Computed values

amorphous oxide of In and Zn in the atomic ratio 5:1, In atom (bonded to 6 O at 2.11 to 2.42 Å), quenched structure 4, no defects | HSE06 on r2SCAN geometries (remark: such values missed their lab check, which had only other elements; a learned potential made the glass) | QCC C_Q for In-115 187 MHz
amorphous In-Ga oxide (In:Ga = 2:1), In atom (bonded to 6 O at 2.04 to 2.53 Å), defect-free, quenched sample 6 | r²SCAN (remark: such values missed their lab check, which had only other elements; a learned potential made the glass) | QCC C_Q for In-115 435 MHz | η$_Q$ 0.13